Computed values

With ωB97M-V/SMD//B3LYP-D4 with no outer waters, we obtain for the aqueous conversion of [WO2(H2PO4)(OH)(H2O)2] (distorted octahedral, singlet, ligand bound by 1 phosphoryl O, protonated at phosphoryl O ×2) to [WO2(H3PO4)(OH)2(H2O)] (octahedral, singlet, ligand bound by 1 phosphoryl O, protonated at phosphoryl O ×3) (balanced by liquid water; ligand, in any protonation state: phosphate) (remark: not checked against measurements) a ΔG° at 25 °C of 7.6 kJ/mol.
Calculations on a surface Ru atom (bonded to 9 Ru, and to Cl of the adsorbate; 1.2 Å below the adsorbate-free surface's top heavy atom) beside intact adsorbed SiH3Cl on (2×2)-O/Ru(0001) (0.25 ML, hcp hollow) (surface coverage 0.99 nm⁻²) with r²SCAN ΔSCF on r²SCAN+rVV10 geometries (remark: its lab check passed, but had no case like this; at best metastable, as a reacted form is lower) yield a Ru 3d5/2 core-level binding energy relative to E$_F$ (calibrated against one experimental peak) of 279.59 eV, a ruthenium 3d5/2 core-electron binding energy shift (ΔCEBE) from the same level in the substrate of -0.40 eV, a Ru 3d5/2 XPS shift due to initial-state effects, measured from the substrate's own peak of -0.37 eV and a Ru 3d5/2 core-level shift from the substrate line (final-state part only) of -0.03 eV.
Calculations on an isolated neutral Sb–Pt atom pair (lowest-lying state found, classical elastic scattering, repulsive part of the interaction, vs. relative kinetic energy) with scalar-relativistic CCSD(T) (remark: not checked against measurements) yield a diffusion cross section at 100 eV of 5.71 Å² and a diffusion cross section at 300 eV of 3.81 Å².
Calculations on an ordered monolayer of the phosphonic acid C8H19O3P (R-PO(OH)2 → RPO3* + H2, R = octyl) on pristine W(110) (grafting density 3.54 molecules/nm², 1 per simulation cell) with rev-vdW-DF2 (remark: this kind of calculation missed its lab check; such tilts were far too large) yield a θ$_{tilt}$ of the chains (vs surface normal) of 50 °.
Calculations on an O atom (bonded to 1 Ga and 2 Zn; 2.50 Å from the defect) at an O vacancy holding two H (charge 0; as two H on metals; the missing O was bonded to 3 In and 1 Zn; nearest metals In at 1.8 Å, Zn at 2.0 Å, In at 2.2 Å, In at 2.6 Å and Ga at 3.5 Å) in InGaZnO$_4$ in the amorphous state with DFT-r2SCAN (remark: such values missed their lab check; a learned potential made the glass; includes a lasting rearrangement of the glass) yield a ¹⁷O NMR quadrupolar coupling parameter C_Q of 4.30 MHz and a quadrupole asymmetry parameter η of 0.52.
With HSE06 on r²SCAN geometries, we obtain for SiGe (F-43m) with Bi on 1.56% of the Si sites (3.7×10²⁰ cm⁻³) (ordered alloy, periodic array of neutral dopants, at the undoped r2SCAN lattice, no spin-orbit coupling) (remark: not checked against measurements) a ΔE$_{VBM}$ (doped minus undoped, host cores aligned) of -0.012 eV, an unfolded spectral weight of the valence band maximum of 99 %, a proportion of the VBM wavefunction residing on Bi of 1.4 %, a ΔE$_C$ on doping (host-core aligned) of -0.052 eV, a conduction-band-edge spectral weight after doping of 93 % and a proportion of the CBM wavefunction residing on Bi of 3.5 %.
Calculations on pseudomorphic zinc on gold (110) with r²SCAN+rVV10 (remark: this method missed its lab check on wetting; includes a change of the substrate itself; a form with a torn or sheared substrate is lower) yield a ΔE per atom for adding monolayer 1 from unstrained bulk metal (< 0 for wetting) of -0.56 eV, a surface energy change Δγ at 1 ML, with the film metal referenced to its bulk of -0.75 J m⁻², a −E$_{ads}$ per atom for the first monolayer, relative to free atoms (positive = bound) of 2.24 eV and an E$_{buried}$ − E$_{overlayer}$ per film atom, for the first monolayer under the top substrate layer of 0.03 eV.
With r²SCAN+rVV10//rev-vdW-DF2, we obtain for the (0 0 1) face of CuAl in C2/m (outer planes as cut: Al/Al/Al/Cu at depths of 0.0/0.2/0.4/1.7 Å, axes: 12.1 × 4.1 × 6.9 Å) (remark: not checked against measurements) a surface energy γ (at mid-range chemical potentials) of 1.76 J m⁻².
Calculations on the +2 charge state of a peroxide created by self-trapping of holes in a-In-Ga-O (In-to-Ga ratio of 1 to 1) (Fermi level at the conduction band minimum, against the perfect film) with DD-PBE0 (remark: a learned potential made the glass; not checked against measurements, and a related check on crystals missed) yield a standard deviation over sites at the top of the valence band of the formation energy (charge +2) of 0.53 eV.
Calculations on Nb$_3$In in Pm$\bar{3}$n (DFT-r2SCAN optimised crystal structure) with LAK + Boltzmann transport with a constant mean free path (remark: the same calculation in r2SCAN missed its lab check; the lattice has imaginary phonons at 295 K in one or more functionals; the mean Hall coefficient's sign depends on the scattering that is assumed) yield an ordinary R$_H$ at 295 K (low-field limit, negative if electron-like) of -0.616 ×10⁻¹⁰ m³/C.
With HSE06-D3(BJ)//r²SCAN+rVV10 with a ωB97M-V cluster correction, we obtain for the etch step (*Si)SiF3 + H2O(g) → *SiH + SiF3(OH)(g) (H2O breaking the last Si-Si back bond; once the site has reacted with 2 F2) on (2×1) Si(100) with one fluorine atom chemisorbed on each atom of the surface dimers (simulation cell of 1.18 nm²) (remark: not checked against measurements) an adsorption energy E$_{ads}$ before reaction (negative = exothermic) of -0.33 eV.
With r²SCAN with HSE06 band edges, we obtain for ruthenium replacing gallium in zinc-blende GaP (remark: less sure for a partly filled d or f shell; a charge may not be stable) a double acceptor level (-1/-2) above E$_v$ of 2.12 eV and a double acceptor level (-1/-2) below E$_c$ of 0.14 eV.
With optB88-vdW on rev-vdW-DF2 geometries, we obtain for an ordered monolayer of the carboxylic acid C13H26O2 (R-COOH → RCOO* + ½ H2, R = dodecyl) on pristine Ag(111) (grafting density 4.63 molecules/nm², 1 per simulation cell) (remark: not checked against measurements; noisy by about 0.05 eV) a work function of the unfunctionalized surface of 4.80 eV.
Calculations on an O atom (bonded to 2 In and 2 Zn; 2.92 Å from the defect) at an O vacancy holding two H (charge +2; as one H on metal and a hydroxyl; the missing O was bonded to 1 In and 3 Zn; nearest metals Zn at 2.0 Å, Zn at 2.0 Å, In at 2.1 Å, Zn at 2.4 Å and Zn at 3.6 Å) in amorphous In-Ga-Zn oxide (In:Ga:Zn = 1:1:2) with DFT-r2SCAN (remark: not checked against measurements; a learned potential made the glass; without the cell's charged background, about 0.2 eV higher per unit of positive charge; with the core hole its sign may differ) yield an initial-state O 1s core-level binding energy shift relative to the O average in the defect-free film of -0.06 eV and an O 1s binding energy shift in the initial-state approximation, relative to the same atom without the defect of 0.10 eV.
With r²SCAN + harmonic transition-state theory, we obtain for diffusion of interstitial hydrogen in V$_2$N in P$\bar{3}$1m ([001] direction, where diffusion is slowest, tunnelling not included) (remark: not checked against measurements; reaching this path from the most stable site may cost more) a log10 of the diffusion coefficient in m²/s at 100 °C of -23.9, a log10 of the diffusion coefficient in m²/s at 400 °C of -15.8, a log10 of the diffusion coefficient in m²/s at 800 °C of -12.1, an Arrhenius activation energy E$_a$ of diffusion at 400 °C of 1.33 eV and a common logarithm of the diffusion frequency factor D₀ in m²/s at 400 °C of -5.9.
With PBE0-D3(BJ)/SMD//B3LYP-D4, we obtain for the aqueous cleavage of the Si-O bond of Si(CH3)3-OSi(OH)3 (a cluster model of a silylated oxide or low-k film) by acid hydrolysis with H3O⁺ (direct reaction in 1 M etchant without forming an adduct, 3 extra explicit solvent waters) (remark: this method missed its lab check; probably too high, as the hydronium must stay beside the bond) a Gibbs free energy barrier at 25 °C (largest rise from the reactants or any preceding minimum) of 99.1 kJ/mol and a decadic logarithm of the Eyring–Polanyi rate per bond in s⁻¹ at 25 °C with etchant at 1 mol dm⁻³ of -4.6.